DFT results

LAK on r2SCAN geometries predicts that an O atom (bonded to 2 In and 2 Zn; 3.71 Å from the defect) at an O vacancy (charge 0; the missing O was bonded to 2 In and 1 Ga; nearest metals In at 1.6 Å, Ga at 1.7 Å, In at 2.4 Å, Zn at 3.3 Å and In at 3.6 Å) in amorphous indium gallium zinc oxide with an atomic ratio of In:Ga:Zn = 5:1:6 (remark: such values missed their lab check; a learned potential made the glass; it may ionize in a larger cell) has a quadrupole coupling C_Q of ¹⁷O of 4.34 MHz.

r2SCAN+rVV10 gives Na-alloyed KTaO3 perovskite with 6 Na on the K sublattice per 8 formula units (single SQS, zero stress, space group P42mc) (remark: not checked against measurements) an effective coordination number of K of 10.9, a largest displacement of K from its ideal site of 0.07 Å, a mean bond length of Ta of 1.981 Å, a shortest bond of Ta of 1.968 Å, an effective coordination number of Ta of 6 and a largest displacement of Ta from its ideal site of 0.03 Å.

harmonic transition-state theory on r2SCAN+rVV10//rev-vdW-DF2 predicts that the reaction Ti(N(CH3)2)2Cl2* + H* → Ti(N(CH3)2)2Cl* + HCl* on Si/Ti-terminated Ti5Si3(0001) (remark: the same calculation in rev-vdW-DF2 missed its lab check on barriers; run without spin, with rev-vdW-DF2's change with spin added; the program warned about an electronic state; the path's real top is probably higher; probably too high; only an estimate, as no saddle converged) has a log10 of the forward rate constant in s⁻¹ (200 °C, per site at unit coverages) of -17.2, a log10 of the forward rate constant in s⁻¹ (300 °C, per site at unit coverages) of -11.4, a log10 of the forward rate constant in s⁻¹ (400 °C, per site at unit coverages) of -7.3 and a log10 of the backward rate constant in s⁻¹ (300 °C, per site at unit coverages) of 8.7.

DD-PBE0 + transition-state theory with r2SCAN prefactors predicts that amorphous indium gallium zinc oxide (In:Ga:Zn = 2:1:1 in atomic ratio) with interstitial hydrogen (site-averaged value) (remark: a learned potential made the glass; not checked against measurements; in r2SCAN it would probably ionise first at some sites) has a log10 of the lowest-barrier hop's rate per second (charge -1, H moves among the metals, at 100 °C) of 2.6.